First-principles data

When RbNbB2O6 in Pmn21, no. 31 is calculated with r2SCAN meta-GGA, the enthalpy of formation is -2.71 eV atom⁻¹.

We ran r2SCAN meta-GGA on InBi2Cl in R3m and found that its calculated density is 6.76 g cm⁻³, its signed distance to the hull of all other phases (positive above) is 74 meV per atom and its crystal binding energy relative to isolated atoms is 2.49 eV atom⁻¹.